Simulation summary

Q: What does r2SCAN meta-GGA give for a Fe3AlSi2(001) slab (P4/mmm) (Fe termination above Si and, on the other side, Al termination above Fe)?
A: The average surface energy is 3.15 J/m2 and the mean surface stress (f_xx + f_yy)/2 (tension positive) is 2.5 N/m.